First-principles data

| Crystal | Symmetry | Theory | Magnetic moment [μ_B/atom] |
|---|---|---|---|
| CsTmS$_2$ | P6$_3$/mmc | hybrid DFT (HSE06) | 0.50 |